Computed values

Compound, System, Method, Remark, "σ(E_form) across sites, EF = E_VBM, charge +2 [eV]"
self-trapped holes (a peroxide at charge +2) in amorphous In-Ga-Zn oxide (In:Ga:Zn = 2:3:1), "Fermi level at the conduction band minimum, against the perfect film", hybrid DFT (HSE06), "a learned potential made the glass; not checked against measurements, and a related check on crystals missed", 0.49